Calculated properties

compound & case & theory & remark & minimum Al–O bond length [angstrom] & longest Al–O bond length [angstrom] & distance from surface Al to the bonded S atom of the adsorbate [angstrom] \\
\hline
hydroxylated α-Al2O3(1-102), with 4.1 terminal OH and 4.1 bridging OH per nm² & surface Al atom (bonded to 5 O, and to S of the adsorbate; 1.6 Å below the adsorbate-free surface's top heavy atom) beside reacted H2S (split into SH (on Al) and H (on O)), coverage 0.82 per nm² & r²SCAN+rVV10 & other products may be lower & 1.89 & 2.06 & 2.35 \\